Calculations on the conversion of adsorbed CH3CH2OH to adsorbed CH3CHOH plus adsorbed hydrogen on Ru(0001) covered beforehand by 0.6 p-cymene per nm² (1.59 nm² cell, cymene: p-cymene) with r2SCAN+rVV10//rev-vdW-DF2 (remark: the same calculation in rev-vdW-DF2 missed its lab check on clean surfaces' barriers; any barrier to entering the layer is left out) yield an ETS − E(gas-phase reactant) of -0.27 eV.
With RPBE//rev-vdW-DF2, we obtain for the elementary step Mo(PF3)6* → Mo(PF3)5* + PF3* on Mo(110) at an I precoverage of 3.4 nm⁻² (lateral cell area: 1.75 nm²) (remark: the barrier may be too high, as the path starts above the reactants' lowest state; only an estimate, as no saddle converged) an ETS − E(gas-phase reactant) of 2.05 eV.